Simulation summary

Ce₂N₂Se (P3̄m1)
functional: PET-OMat-S+D3(BJ) (machine-learned potential)
mean atomic volume: 18.3 Å³ per atom